Relaxed structures from a DFT study of SiCl4 adsorbed on Si-terminated C54-TiSi2(111) precovered with 3.3 (Cp) per nm²

They can include metastable forms and reference structures, such as a clean host or a free molecule. Learned potentials proposed many of the starting structures, and made any amorphous part.

A slab (C30H30Si64Ti32), relaxed in rev-vdW-DF2 with the first 40 atoms held:
156
Lattice="13.9682 0 0 -5.9337 13.0041 0 0 0 25" pbc="T T F"
Si 10.981 0.555 6
Si 1.509 2.181 6
Si 6.006 3.806 6
Si 10.502 5.432 6
Si 1.03 7.057 6
Si 5.526 8.683 6
Si -3.946 10.308 6
Si 0.551 11.934 6
Si 8.08 1.548 6.934
Si -1.392 3.174 6.934
Si 3.104 4.799 6.934
Si 7.601 6.425 6.934
Si -1.871 8.05 6.934
Si 2.625 9.676 6.934
Si 7.122 11.301 6.934
Si -2.35 12.927 6.934
Ti 13.449 0.798 7.256
Ti 3.977 2.423 7.256
Ti 8.473 4.049 7.256
Ti -0.999 5.674 7.256
Ti 3.498 7.3 7.256
Ti 7.994 8.925 7.256
Ti -1.478 10.551 7.256
Ti 3.019 12.176 7.256
Ti 6.051 0.165 8.19
Ti 10.548 1.791 8.19
Ti 1.076 3.416 8.19
Ti 5.572 5.042 8.19
Ti 10.068 6.667 8.19
Ti 0.597 8.293 8.19
Ti 5.093 9.918 8.19
Ti -4.379 11.544 8.19
Si 1.948 1.04 8.512
Si 6.445 2.666 8.512
Si 10.941 4.291 8.512
Si 1.469 5.917 8.512
Si 5.965 7.542 8.512
Si -3.506 9.168 8.512
Si 0.99 10.793 8.512
Si 5.486 12.419 8.512
Si 12.962 2.103 9.45
Si 3.521 3.706 9.446
Si -1.928 11.829 9.447
Si 8.485 0.457 9.45
Si 8.008 5.34 9.452
Si -1.451 6.962 9.456
Si 3.057 8.572 9.452
Si 7.538 10.218 9.466
Si 4.34 1.274 9.717
Si 8.836 2.932 9.738
Si 3.868 6.165 9.711
Si 8.366 7.794 9.727
Si -1.11 9.431 9.729
Si 3.38 11.033 9.716
Si -0.626 4.558 9.764
Si 7.87 12.69 9.765
Si 1.452 2.306 10.543
Si 5.932 3.941 10.54
Si 0.974 7.164 10.536
Si 10.921 0.669 10.559
Si 10.461 5.544 10.576
Si 5.455 8.795 10.579
Si -3.994 10.407 10.557
Si 0.464 12.047 10.585
Ti 6.808 1.538 11.125
Ti 1.86 4.78 11.137
Ti -3.123 8.014 11.127
Ti 1.379 9.661 11.149
Ti -3.604 12.904 11.142
Ti 11.324 3.152 11.209
Ti 6.352 6.412 11.171
Ti 5.853 11.278 11.172
Ti 3.919 2.49 11.89
Ti 3.479 7.377 11.876
Ti 7.889 8.978 11.909
Ti -1.567 10.653 11.92
Ti 2.881 12.213 11.878
Ti 13.382 0.87 12.048
Ti 8.391 4.08 12.009
Ti -1.072 5.778 12.003
Si 4.836 0.108 12.242
Si 9.278 1.699 12.178
Si -0.169 3.422 12.231
Si 4.328 5.014 12.218
Si 8.843 6.617 12.222
Si -0.697 8.327 12.176
Si 3.854 9.859 12.245
Si 8.26 11.501 12.201
Si 1.645 1.931 12.908
Si 1.204 7.022 12.88
Si -3.871 10.078 12.919
Si 11.004 0.201 12.992
Si 6.064 3.46 12.958
Si 10.611 5.104 13.041
Si 5.646 8.39 13.118
Si 0.674 11.586 13.121
H 4.011 2.456 13.94
C 2.949 2.348 14.345
H -1.722 7.135 14.341
H 13.099 1.815 14.61
H 7.973 4.99 14.644
C 12.81 0.775 14.746
H 9.672 2.888 14.71
C 7.723 3.932 14.708
C -1.771 6.096 14.656
C 8.596 2.842 14.825
H 2.509 4.536 14.755
H 0.355 5.505 14.894
H -5.167 12.703 14.91
H 3.121 0.181 15.009
C 11.43 0.332 14.996
C 6.362 3.43 14.975
C -0.7 5.28 15.033
C 7.717 12.687 14.973
C 2.526 3.517 15.143
C 10.947 5.42 15.068
C 5.554 8.296 15.107
C 0.496 11.212 15.1
C 7.848 1.689 15.211
H -1.773 11.358 15.216
H 8.266 0.693 15.344
C 2.855 1.2 15.281
C 6.515 2.039 15.333
H 3.415 7.548 15.312
H 5.384 9.369 15.291
C -0.884 10.74 15.312
H 10.671 1.018 15.381
H 5.57 4.068 15.375
H 10.069 5.995 15.38
C 1.339 10.049 15.421
H 2.428 10.045 15.382
C 6.926 11.58 15.411
C 5.601 11.971 15.463
H 0.774 12.184 15.53
H 5.688 1.382 15.602
C 4.466 7.404 15.561
H 7.776 8.154 15.603
C -0.848 9.409 15.648
H 7.317 10.593 15.647
C -1.213 4.149 15.736
C 6.778 7.731 15.717
C 0.528 8.983 15.717
C 11.38 4.244 15.797
H -1.716 8.781 15.845
H 4.748 11.362 15.76
H 0.859 7.975 15.97
H -0.604 3.357 16.168
H 10.719 3.563 16.327
C 5.007 6.399 16.312
C 2.185 3.087 16.396
C 6.44 6.603 16.41
C 2.381 1.657 16.481
H 4.456 5.58 16.776
H 7.126 5.952 16.953
H 1.813 3.715 17.206
H 2.171 1.046 17.358

A slab (C30H30Si64Ti32), relaxed in rev-vdW-DF2 with the first 40 atoms held:
156
Lattice="13.9682 0 0 -5.9337 13.0041 0 0 0 25" pbc="T T F"
Si 10.981 0.555 6
Si 1.509 2.181 6
Si 6.006 3.806 6
Si 10.502 5.432 6
Si 1.03 7.057 6
Si 5.526 8.683 6
Si -3.946 10.308 6
Si 0.551 11.934 6
Si 8.08 1.548 6.934
Si -1.392 3.174 6.934
Si 3.104 4.799 6.934
Si 7.601 6.425 6.934
Si -1.871 8.05 6.934
Si 2.625 9.676 6.934
Si 7.122 11.301 6.934
Si -2.35 12.927 6.934
Ti 13.449 0.798 7.256
Ti 3.977 2.423 7.256
Ti 8.473 4.049 7.256
Ti -0.999 5.674 7.256
Ti 3.498 7.3 7.256
Ti 7.994 8.925 7.256
Ti -1.478 10.551 7.256
Ti 3.019 12.176 7.256
Ti 6.051 0.165 8.19
Ti 10.548 1.791 8.19
Ti 1.076 3.416 8.19
Ti 5.572 5.042 8.19
Ti 10.068 6.667 8.19
Ti 0.597 8.293 8.19
Ti 5.093 9.918 8.19
Ti -4.379 11.544 8.19
Si 1.948 1.04 8.512
Si 6.445 2.666 8.512
Si 10.941 4.291 8.512
Si 1.469 5.917 8.512
Si 5.965 7.542 8.512
Si -3.506 9.168 8.512
Si 0.99 10.793 8.512
Si 5.486 12.419 8.512
Si 3.521 3.702 9.449
Si 3.05 8.575 9.446
Si 8.487 0.459 9.458
Si 12.966 2.096 9.454
Si 8.004 5.347 9.459
Si -1.462 6.962 9.455
Si 7.538 10.212 9.462
Si -1.914 11.822 9.451
Si 4.34 1.28 9.727
Si 8.842 2.922 9.745
Si 3.858 6.163 9.704
Si -1.109 9.419 9.726
Si 3.382 11.04 9.724
Si 7.873 12.67 9.725
Si -0.632 4.556 9.754
Si 8.364 7.806 9.756
Si 5.926 3.923 10.547
Si 0.954 7.162 10.543
Si -4.007 10.397 10.547
Si 10.884 0.675 10.57
Si 1.447 2.301 10.55
Si 10.452 5.542 10.566
Si 5.475 8.802 10.578
Si 0.485 12.061 10.585
Ti 1.844 4.782 11.117
Ti -3.131 8.014 11.147
Ti 1.372 9.659 11.143
Ti -3.599 12.898 11.115
Ti 6.822 1.548 11.163
Ti 11.328 3.153 11.217
Ti 6.347 6.401 11.2
Ti 5.859 11.296 11.168
Ti 13.364 0.895 11.884
Ti 3.913 2.477 11.927
Ti 3.445 7.38 11.865
Ti -1.523 10.656 11.895
Ti 2.93 12.24 11.899
Ti 8.39 4.09 11.969
Ti -1.057 5.771 11.993
Ti 7.907 8.996 11.998
Si 4.855 0.106 12.247
Si 9.291 1.713 12.246
Si -0.179 3.402 12.242
Si 4.264 5.011 12.196
Si 8.827 6.614 12.232
Si -0.71 8.32 12.201
Si 3.837 9.881 12.226
Si 8.264 11.557 12.195
Si 1.583 1.867 12.906
Si 1.202 7.007 12.894
Si -3.807 10.225 12.898
Si 6.052 3.573 13.001
Si 10.606 5.139 13.019
Si 5.571 8.346 13.027
Si 11.098 0.277 13.064
Si 0.689 11.56 13.11
H 3.965 2.248 13.998
C 2.886 2.217 14.353
H 8.548 4.366 14.536
H -1.519 7.042 14.516
H 7.532 10.212 14.499
C -1.673 5.984 14.713
C 7.32 9.172 14.734
H 2.792 0.001 14.882
C 7.843 3.621 14.914
H 2.58 4.404 14.855
H 0.379 5.16 14.86
C 11.31 0.393 15.043
C 6.386 3.821 15.001
C -0.694 5.02 14.961
C 10.985 5.383 15.024
H 9.313 8.263 15.024
C 5.965 8.66 14.996
H 11.122 1.476 15.126
H 5.963 4.82 15.137
C 8.229 8.18 15.095
C 0.676 11.198 15.096
C 2.599 1.026 15.196
C 2.479 3.368 15.177
H 2.471 9.805 15.172
H 13.58 0.446 15.262
H 5.161 9.338 15.296
C 1.399 9.934 15.313
H 10.161 5.993 15.404
C -0.725 10.895 15.434
H -1.53 11.626 15.425
H 9.108 1.907 15.501
C 8.135 2.389 15.472
C -1.327 3.845 15.482
H 1.115 12.126 15.483
C 6.706 12.976 15.54
C 11.284 4.073 15.566
C 7.504 7.072 15.639
C 6.153 7.364 15.611
H 3.34 12.543 15.61
C 0.492 8.967 15.664
C -0.824 9.559 15.732
C 4.421 12.503 15.732
C 5.883 2.685 15.75
H -0.809 2.928 15.755
H 0.719 7.92 15.866
C 6.935 1.826 16.003
H 10.533 3.392 15.957
H 7.942 6.147 16.009
H 5.34 6.727 15.957
H -1.743 9.029 15.984
H 4.852 2.555 16.072
C 2.03 1.457 16.367
C 1.965 2.899 16.357
C 6.54 11.921 16.393
C 5.125 11.626 16.509
H 6.866 0.889 16.553
H 7.333 11.38 16.908
H 4.698 10.84 17.132
H 1.67 0.819 17.172
H 1.55 3.51 17.159

A slab (C30H30Si64Ti32), relaxed in rev-vdW-DF2 with the first 40 atoms held:
156
Lattice="13.9682 0 0 -5.9337 13.0041 0 0 0 25" pbc="T T F"
Si 10.981 0.555 6
Si 1.509 2.181 6
Si 6.006 3.806 6
Si 10.502 5.432 6
Si 1.03 7.057 6
Si 5.526 8.683 6
Si -3.946 10.308 6
Si 0.551 11.934 6
Si 8.08 1.548 6.934
Si -1.392 3.174 6.934
Si 3.104 4.799 6.934
Si 7.601 6.425 6.934
Si -1.871 8.05 6.934
Si 2.625 9.676 6.934
Si 7.122 11.301 6.934
Si -2.35 12.927 6.934
Ti 13.449 0.798 7.256
Ti 3.977 2.423 7.256
Ti 8.473 4.049 7.256
Ti -0.999 5.674 7.256
Ti 3.498 7.3 7.256
Ti 7.994 8.925 7.256
Ti -1.478 10.551 7.256
Ti 3.019 12.176 7.256
Ti 6.051 0.165 8.19
Ti 10.548 1.791 8.19
Ti 1.076 3.416 8.19
Ti 5.572 5.042 8.19
Ti 10.068 6.667 8.19
Ti 0.597 8.293 8.19
Ti 5.093 9.918 8.19
Ti -4.379 11.544 8.19
Si 1.948 1.04 8.512
Si 6.445 2.666 8.512
Si 10.941 4.291 8.512
Si 1.469 5.917 8.512
Si 5.965 7.542 8.512
Si -3.506 9.168 8.512
Si 0.99 10.793 8.512
Si 5.486 12.419 8.512
Si 12.963 2.101 9.45
Si 3.521 3.706 9.446
Si -1.928 11.827 9.447
Si 8.485 0.458 9.45
Si 8.009 5.339 9.453
Si -1.451 6.961 9.456
Si 3.058 8.571 9.452
Si 7.538 10.217 9.466
Si 4.34 1.274 9.716
Si 8.837 2.931 9.739
Si 3.869 6.164 9.711
Si 8.367 7.793 9.728
Si -1.11 9.428 9.728
Si 3.38 11.033 9.716
Si -0.625 4.557 9.764
Si 7.87 12.688 9.766
Si 1.453 2.307 10.544
Si 5.932 3.941 10.541
Si 0.97 7.164 10.535
Si 10.92 0.668 10.56
Si 10.463 5.546 10.579
Si 5.457 8.795 10.578
Si -3.997 10.406 10.558
Si 0.463 12.046 10.585
Ti 6.809 1.537 11.128
Ti 1.86 4.781 11.139
Ti -3.121 8.016 11.126
Ti 1.378 9.661 11.147
Ti -3.604 12.902 11.139
Ti 11.325 3.152 11.207
Ti 6.354 6.412 11.173
Ti 5.854 11.277 11.174
Ti 3.917 2.489 11.89
Ti 3.483 7.376 11.876
Ti 7.894 8.977 11.908
Ti -1.568 10.654 11.91
Ti 2.877 12.212 11.879
Ti 8.39 4.08 12.009
Ti -1.071 5.781 12.003
Ti 13.38 0.869 12.05
Si 4.835 0.106 12.24
Si 9.28 1.697 12.18
Si -0.167 3.422 12.23
Si 4.327 5.013 12.22
Si 8.851 6.615 12.227
Si -0.7 8.33 12.188
Si 3.854 9.859 12.242
Si 8.261 11.5 12.205
Si 1.645 1.924 12.909
Si 1.206 7.032 12.876
Si -3.864 10.085 12.922
Si 11.003 0.196 12.993
Si 6.062 3.458 12.959
Si 10.614 5.085 13.044
Si 5.649 8.394 13.114
Si 0.667 11.585 13.125
H 4.014 2.457 13.931
C 2.957 2.316 14.342
H -1.79 7.155 14.367
H 13.075 1.827 14.603
H 7.962 5.002 14.639
C 12.798 0.784 14.743
H 9.664 2.901 14.72
C 7.714 3.944 14.71
C -1.795 6.111 14.668
C 8.589 2.857 14.837
H 2.481 4.486 14.808
H 0.353 5.61 14.903
H -5.167 12.734 14.91
H 3.184 0.138 14.956
C 11.423 0.328 14.998
C 6.353 3.442 14.977
C -0.691 5.333 15.028
C 7.717 12.706 14.972
C 10.953 5.374 15.067
C 5.564 8.308 15.104
C 0.517 11.223 15.101
C 7.84 1.705 15.227
C 2.528 3.461 15.174
C 2.905 1.147 15.257
C 6.507 2.054 15.343
H 3.414 7.59 15.296
H 5.409 9.383 15.285
H -1.754 11.245 15.28
H 8.26 0.71 15.368
H 10.657 1.007 15.382
H 5.56 4.082 15.37
H 10.058 5.909 15.404
C 1.434 10.116 15.427
H 2.52 10.171 15.352
C -0.828 10.681 15.368
C 6.938 11.593 15.417
C 5.61 11.971 15.471
H 0.748 12.213 15.517
H 5.68 1.398 15.614
C 4.461 7.432 15.552
H 7.78 8.136 15.611
C -1.155 4.165 15.706
C 6.776 7.725 15.718
C -0.708 9.366 15.741
H 7.34 10.611 15.658
C 11.437 4.2 15.768
C 0.692 9.017 15.775
H 4.765 11.355 15.777
H 1.086 8.037 16.046
H -1.53 8.695 15.987
H -0.51 3.39 16.116
H 10.808 3.476 16.28
C 4.984 6.418 16.305
C 2.226 2.997 16.426
C 6.419 6.602 16.41
C 2.453 1.57 16.476
H 4.42 5.605 16.764
H 7.093 5.943 16.957
H 2.277 0.937 17.345
H 1.862 3.6 17.258

A slab (C30H30Si64Ti32), relaxed in rev-vdW-DF2 with the first 40 atoms held:
156
Lattice="13.9682 0 0 -5.9337 13.0041 0 0 0 25" pbc="T T F"
Si 10.981 0.555 6
Si 1.509 2.181 6
Si 6.006 3.806 6
Si 10.502 5.432 6
Si 1.03 7.057 6
Si 5.526 8.683 6
Si -3.946 10.308 6
Si 0.551 11.934 6
Si 8.08 1.548 6.934
Si -1.392 3.174 6.934
Si 3.104 4.799 6.934
Si 7.601 6.425 6.934
Si -1.871 8.05 6.934
Si 2.625 9.676 6.934
Si 7.122 11.301 6.934
Si -2.35 12.927 6.934
Ti 13.449 0.798 7.256
Ti 3.977 2.423 7.256
Ti 8.473 4.049 7.256
Ti -0.999 5.674 7.256
Ti 3.498 7.3 7.256
Ti 7.994 8.925 7.256
Ti -1.478 10.551 7.256
Ti 3.019 12.176 7.256
Ti 6.051 0.165 8.19
Ti 10.548 1.791 8.19
Ti 1.076 3.416 8.19
Ti 5.572 5.042 8.19
Ti 10.068 6.667 8.19
Ti 0.597 8.293 8.19
Ti 5.093 9.918 8.19
Ti -4.379 11.544 8.19
Si 1.948 1.04 8.512
Si 6.445 2.666 8.512
Si 10.941 4.291 8.512
Si 1.469 5.917 8.512
Si 5.965 7.542 8.512
Si -3.506 9.168 8.512
Si 0.99 10.793 8.512
Si 5.486 12.419 8.512
Si 12.962 2.102 9.45
Si 3.521 3.706 9.446
Si -1.928 11.829 9.448
Si 8.485 0.457 9.45
Si 8.008 5.339 9.452
Si -1.451 6.962 9.456
Si 3.057 8.571 9.451
Si 7.538 10.217 9.466
Si 4.34 1.274 9.716
Si 8.836 2.932 9.738
Si 3.868 6.165 9.711
Si 8.366 7.794 9.728
Si -1.111 9.431 9.729
Si 3.38 11.033 9.716
Si -0.626 4.558 9.763
Si 7.87 12.689 9.764
Si 1.452 2.306 10.543
Si 5.931 3.941 10.54
Si 0.976 7.164 10.536
Si 10.92 0.669 10.558
Si 10.46 5.543 10.576
Si 5.455 8.795 10.579
Si -3.993 10.406 10.557
Si 0.464 12.047 10.585
Ti 6.807 1.538 11.125
Ti 1.859 4.779 11.137
Ti -3.123 8.013 11.128
Ti 1.379 9.661 11.148
Ti -3.604 12.903 11.141
Ti 11.324 3.152 11.209
Ti 6.351 6.412 11.172
Ti 5.852 11.278 11.171
Ti 3.919 2.489 11.89
Ti 3.479 7.376 11.876
Ti 7.886 8.976 11.909
Ti -1.567 10.652 11.923
Ti 2.881 12.213 11.878
Ti 13.382 0.869 12.047
Ti 8.391 4.08 12.009
Ti -1.072 5.776 12.002
Si 4.837 0.107 12.241
Si 9.278 1.698 12.178
Si -0.169 3.419 12.231
Si 4.328 5.013 12.219
Si 8.842 6.616 12.222
Si -0.697 8.325 12.173
Si 3.854 9.859 12.244
Si 8.26 11.499 12.199
Si 1.645 1.928 12.907
Si 1.203 7.017 12.879
Si -3.874 10.075 12.918
Si 11.005 0.203 12.991
Si 6.064 3.46 12.959
Si 10.611 5.106 13.042
Si 5.645 8.39 13.12
Si 0.674 11.586 13.12
H 4.012 2.448 13.941
C 2.95 2.342 14.344
H -1.67 7.112 14.331
H 13.118 1.799 14.614
C 12.82 0.761 14.749
H 9.672 2.876 14.712
C 7.726 3.926 14.712
H 7.979 4.983 14.651
C -1.745 6.075 14.653
C 8.596 2.833 14.827
H 2.515 4.529 14.758
H 0.366 5.439 14.899
H -5.168 12.672 14.912
H 3.115 0.172 15.004
C 11.435 0.33 14.995
C 6.364 3.427 14.976
C -0.694 5.24 15.04
C 7.716 12.665 14.976
C 2.526 3.51 15.143
C 10.957 5.431 15.065
C 5.531 8.291 15.108
C 0.481 11.206 15.096
C 7.843 1.681 15.209
H -1.789 11.359 15.188
H 8.259 0.683 15.34
C 2.849 1.192 15.278
C 6.512 2.035 15.33
H 3.377 7.576 15.279
H 5.375 9.365 15.294
C -0.902 10.737 15.289
H 10.682 1.023 15.381
H 5.573 4.067 15.377
H 10.092 6.03 15.371
C 1.317 10.04 15.422
H 2.406 10.035 15.397
C 6.915 11.565 15.41
C 4.422 7.414 15.541
C 5.593 11.968 15.461
H 0.757 12.176 15.533
H 5.683 1.38 15.597
H 7.743 8.111 15.634
C -0.874 9.405 15.619
H 7.297 10.574 15.646
C 6.736 7.702 15.731
C 0.5 8.974 15.703
C -1.234 4.126 15.75
C 11.361 4.253 15.806
H -1.746 8.778 15.802
H 4.735 11.366 15.755
H 0.825 7.965 15.955
H -0.645 3.324 16.191
H 10.683 3.592 16.34
C 4.937 6.394 16.292
C 2.177 3.077 16.394
C 6.371 6.575 16.411
C 2.37 1.646 16.476
H 4.367 5.58 16.74
H 7.039 5.91 16.959
H 1.803 3.704 17.203
H 2.154 1.033 17.35

A slab (C30Cl4H30Si65Ti32), relaxed in rev-vdW-DF2 with the first 40 atoms held:
161
Lattice="13.9682 0 0 -5.9337 13.0041 0 0 0 27.5" pbc="T T F"
Si 10.981 0.555 6
Si 1.509 2.181 6
Si 6.006 3.806 6
Si 10.502 5.432 6
Si 1.03 7.057 6
Si 5.526 8.683 6
Si -3.946 10.308 6
Si 0.551 11.934 6
Si 8.08 1.548 6.934
Si -1.392 3.174 6.934
Si 3.104 4.799 6.934
Si 7.601 6.425 6.934
Si -1.871 8.05 6.934
Si 2.625 9.676 6.934
Si 7.122 11.301 6.934
Si -2.35 12.927 6.934
Ti 13.449 0.798 7.256
Ti 3.977 2.423 7.256
Ti 8.473 4.049 7.256
Ti -0.999 5.674 7.256
Ti 3.498 7.3 7.256
Ti 7.994 8.925 7.256
Ti -1.478 10.551 7.256
Ti 3.019 12.176 7.256
Ti 6.051 0.165 8.19
Ti 10.548 1.791 8.19
Ti 1.076 3.416 8.19
Ti 5.572 5.042 8.19
Ti 10.068 6.667 8.19
Ti 0.597 8.293 8.19
Ti 5.093 9.918 8.19
Ti -4.379 11.544 8.19
Si 1.948 1.04 8.512
Si 6.445 2.666 8.512
Si 10.941 4.291 8.512
Si 1.469 5.917 8.512
Si 5.965 7.542 8.512
Si -3.506 9.168 8.512
Si 0.99 10.793 8.512
Si 5.486 12.419 8.512
Si 12.961 2.103 9.448
Si 3.519 3.709 9.443
Si -1.925 11.841 9.446
Si 8.489 0.459 9.45
Si 8.006 5.34 9.452
Si -1.452 6.967 9.455
Si 3.057 8.574 9.45
Si 7.539 10.216 9.466
Si 4.34 1.282 9.714
Si 8.835 2.933 9.738
Si 3.871 6.166 9.714
Si 8.363 7.795 9.725
Si -1.112 9.444 9.738
Si 3.382 11.032 9.713
Si -0.626 4.558 9.762
Si 7.87 12.691 9.758
Si 1.449 2.305 10.542
Si 5.928 3.942 10.539
Si 0.994 7.166 10.534
Si 10.918 0.669 10.553
Si 10.458 5.538 10.573
Si 5.451 8.794 10.583
Si -3.976 10.412 10.552
Si 0.477 12.049 10.572
Ti 6.808 1.539 11.125
Ti 1.858 4.776 11.138
Ti -3.129 8.007 11.127
Ti -3.608 12.904 11.14
Ti 11.324 3.149 11.209
Ti 6.348 6.41 11.171
Ti 1.383 9.664 11.159
Ti 5.849 11.281 11.168
Ti 3.916 2.494 11.891
Ti 3.473 7.381 11.877
Ti 7.871 8.97 11.909
Ti 2.905 12.22 11.869
Ti 13.388 0.866 12.037
Ti 8.39 4.081 12.01
Ti -1.073 5.762 12.001
Ti -1.554 10.642 11.998
Si -0.69 8.299 12.136
Si 4.829 0.121 12.209
Si 9.275 1.705 12.177
Si -0.171 3.41 12.232
Si 4.324 5.017 12.222
Si 8.836 6.614 12.214
Si 8.256 11.496 12.189
Si 3.857 9.861 12.252
Si 1.646 1.926 12.907
Si 1.2 6.971 12.878
Si -3.908 10.042 12.902
Si 11.012 0.228 12.987
Si 6.062 3.471 12.958
Si 10.608 5.109 13.038
Si 5.641 8.384 13.133
Si 0.704 11.635 13.079
H 4.009 2.416 13.957
H -1.561 7.024 14.267
C 2.946 2.329 14.357
C -1.704 6.015 14.644
H -0.805 1.778 14.65
H 9.665 2.853 14.722
C 7.73 3.923 14.719
H 7.997 4.977 14.662
C 12.831 0.749 14.769
C 8.588 2.819 14.832
H 2.542 4.521 14.771
H -1.901 11.445 14.781
H 0.36 5.262 14.933
C -1.04 10.797 14.925
H -5.192 12.601 14.916
H 3.052 0.153 15.016
C 11.433 0.355 14.995
C 6.363 3.439 14.979
C 7.692 12.624 14.977
C -0.709 5.141 15.085
C 10.957 5.469 15.062
C 5.494 8.275 15.121
H -1.979 8.821 15.104
C -1.077 9.429 15.135
C 0.349 11.249 15.064
C 7.822 1.675 15.211
C 2.523 3.5 15.151
H 8.225 0.671 15.338
C 2.801 1.177 15.282
C 6.494 2.045 15.332
H 10.123 6.13 15.326
H 3.339 7.557 15.269
H 5.33 9.348 15.307
H 10.694 1.063 15.378
H 5.577 4.087 15.376
C 6.854 11.539 15.377
C 5.545 11.981 15.43
C 4.382 7.397 15.543
C 0.243 8.979 15.479
C 1.096 10.061 15.461
H 0.569 12.219 15.525
H 5.655 1.401 15.596
H 7.2 10.529 15.585
H 0.515 7.95 15.713
H 7.7 8.101 15.677
H 2.166 10.04 15.666
H 4.665 11.394 15.692
C -1.325 4.096 15.836
C 6.693 7.691 15.761
C 11.277 4.305 15.861
H -0.793 3.279 16.322
C 4.889 6.381 16.306
C 2.129 3.067 16.389
H 10.552 3.712 16.412
C 6.322 6.565 16.441
C 2.294 1.634 16.469
H 4.316 5.566 16.75
Cl -4.133 10.404 16.922
H 6.986 5.903 16.996
H 1.742 3.697 17.19
H 2.039 1.017 17.331
Cl -2.512 7.67 17.918
Si -2.963 9.6 18.392
Cl -1.263 10.697 18.585
Cl -4 9.633 20.143

A slab (C30Cl4H30Si65Ti32), relaxed in rev-vdW-DF2 with the first 40 atoms held:
161
Lattice="13.9682 0 0 -5.9337 13.0041 0 0 0 27.5" pbc="T T F"
Si 10.981 0.555 6
Si 1.509 2.181 6
Si 6.006 3.806 6
Si 10.502 5.432 6
Si 1.03 7.057 6
Si 5.526 8.683 6
Si -3.946 10.308 6
Si 0.551 11.934 6
Si 8.08 1.548 6.934
Si -1.392 3.174 6.934
Si 3.104 4.799 6.934
Si 7.601 6.425 6.934
Si -1.871 8.05 6.934
Si 2.625 9.676 6.934
Si 7.122 11.301 6.934
Si -2.35 12.927 6.934
Ti 13.449 0.798 7.256
Ti 3.977 2.423 7.256
Ti 8.473 4.049 7.256
Ti -0.999 5.674 7.256
Ti 3.498 7.3 7.256
Ti 7.994 8.925 7.256
Ti -1.478 10.551 7.256
Ti 3.019 12.176 7.256
Ti 6.051 0.165 8.19
Ti 10.548 1.791 8.19
Ti 1.076 3.416 8.19
Ti 5.572 5.042 8.19
Ti 10.068 6.667 8.19
Ti 0.597 8.293 8.19
Ti 5.093 9.918 8.19
Ti -4.379 11.544 8.19
Si 1.948 1.04 8.512
Si 6.445 2.666 8.512
Si 10.941 4.291 8.512
Si 1.469 5.917 8.512
Si 5.965 7.542 8.512
Si -3.506 9.168 8.512
Si 0.99 10.793 8.512
Si 5.486 12.419 8.512
Si 8.485 0.459 9.45
Si 3.52 3.705 9.447
Si -1.926 11.826 9.447
Si 12.963 2.101 9.452
Si 8.009 5.34 9.453
Si -1.45 6.959 9.457
Si 3.058 8.57 9.452
Si 7.536 10.218 9.466
Si 4.339 1.274 9.717
Si 8.836 2.933 9.739
Si 3.869 6.163 9.712
Si 8.366 7.794 9.729
Si -1.11 9.427 9.726
Si 3.38 11.032 9.715
Si -0.624 4.556 9.766
Si 7.871 12.688 9.766
Si 1.452 2.306 10.547
Si 5.931 3.94 10.542
Si 0.975 7.163 10.537
Si 10.918 0.67 10.555
Si 10.46 5.544 10.577
Si 5.457 8.797 10.58
Si -4.001 10.405 10.55
Si 0.466 12.046 10.584
Ti 6.808 1.537 11.127
Ti 1.861 4.779 11.14
Ti -3.122 8.015 11.129
Ti 1.38 9.661 11.146
Ti -3.603 12.899 11.137
Ti 11.325 3.152 11.214
Ti 6.351 6.411 11.171
Ti 5.853 11.281 11.176
Ti 3.916 2.485 11.895
Ti 3.482 7.374 11.877
Ti 7.89 8.98 11.909
Ti -1.56 10.651 11.908
Ti 2.886 12.215 11.876
Ti 13.383 0.87 12.045
Ti 8.389 4.084 12.009
Ti -1.07 5.777 12.003
Si 4.84 0.102 12.241
Si 9.271 1.703 12.177
Si -0.164 3.418 12.237
Si 4.327 5.009 12.225
Si 8.841 6.62 12.224
Si -0.695 8.326 12.182
Si 3.856 9.857 12.242
Si 8.259 11.501 12.21
Si 1.645 1.907 12.912
Si 1.205 7.018 12.881
Si -3.858 10.094 12.905
Si 11.006 0.225 12.991
Si 6.062 3.454 12.96
Si 10.61 5.111 13.044
Si 5.647 8.384 13.119
Si 0.678 11.581 13.12
H 4.01 2.433 13.947
H -1.746 7.168 14.35
C 2.956 2.272 14.354
H 13.133 1.801 14.639
H 7.962 4.999 14.642
H 9.675 2.908 14.706
C 7.719 3.939 14.707
C -1.788 6.13 14.674
C 12.811 0.769 14.772
C 8.6 2.855 14.824
H 3.184 0.077 14.911
H 2.455 4.424 14.869
H 0.339 5.561 14.943
C 11.415 0.367 14.999
C 6.362 3.427 14.976
H -5.201 12.641 14.954
C 7.682 12.656 15.006
C -0.716 5.326 15.069
C 10.93 5.445 15.068
C 5.543 8.271 15.105
C 0.595 11.222 15.101
C 2.897 1.077 15.234
C 7.86 1.698 15.213
C 2.503 3.39 15.208
H 8.287 0.705 15.349
C 6.526 2.038 15.336
H 3.396 7.542 15.288
H 5.381 9.343 15.303
H 2.625 10.211 15.308
H -1.669 11.199 15.324
H 10.67 1.074 15.372
H 5.567 4.061 15.377
H 10.046 6.018 15.37
C 1.543 10.133 15.401
C -0.732 10.65 15.39
C 6.851 11.572 15.425
C 4.443 7.388 15.549
C 5.538 12.001 15.46
H 0.813 12.217 15.513
H 5.703 1.376 15.607
H 7.759 8.102 15.613
C 6.756 7.689 15.722
C -0.576 9.334 15.747
H 7.208 10.573 15.663
H 4.665 11.413 15.742
C -1.23 4.192 15.768
C 11.362 4.276 15.809
C 0.831 9.016 15.754
H 1.248 8.043 16.012
H -1.375 8.636 15.99
H -0.621 3.403 16.206
H 10.699 3.59 16.331
C 4.966 6.378 16.305
C 2.177 2.889 16.44
C 6.401 6.566 16.414
Cl -4.072 9.877 16.352
C 2.416 1.463 16.455
H 4.403 5.564 16.765
H 7.077 5.91 16.963
H 2.224 0.804 17.302
H 1.791 3.466 17.28
Cl -3.143 7.31 18.233
Si -3.892 9.205 18.276
Cl 8.242 9.202 19.153
Cl -2.627 10.43 19.292
